According to r²SCAN, the (10-10) surface of WRe3C2 (P-6m2) has a surface formation energy of 3.63 J/m².